compound  system  method  remark  isotropic hyperfine constant a_iso of ¹³⁹La [MHz]  anisotropic ¹³⁹La hyperfine coupling constant b (A∥ = a + 2b) [MHz]
hexagonal La₂O₃  V_O, charge -1, spin 1/2, on the O site with 6 La at a mean 2.73 Å, about C3v symmetry, nucleus: La with 7 O at 2.31 to 2.76 Å, 3.86 Å from the atom with the most spin, mean of 3 alike  DFT-HSE06  hardly checked against measurements for such a metal; this charge is never the stable one; the defect's images may have set the spin's place; the orbital term is left out, and may be large; the isotropic part lacks core polarization  14.9  -0.31